First-principles data

compound	symmetry	case	method	remark	CBM depth below vacuum [eV]
MgCuP	F-43m	(110) surface, 4.1 Å film	TASK	-	1.6
SeSi2	Cmcm	sheet, 2-layer	mTASK	-	4.1
MoO6V2(101) surface	P42/mnm	8.1 Å thick	r2SCAN meta-GGA	-	5.5
MgS2(001) surface	Pa-3	9.1 Å thick	mTASK	-	2.1
GaSnTe	R-3m	sheet, layer count 1	HSE12	doubtful	4.4
Fr2I4Sn	-	(100) film, ~9 Å thick, indexed on the ordered crystal's axes, outermost I replaced by Br	DFT (PBEsol)	-	3.3
CsF5Rb4(100) surface	C2/m	5.8 Å thick	optPBE-vdW	-	2.2
AuBrCa2O2(11-20) surface	R-3m	9.4 Å thick	WC	-	1.5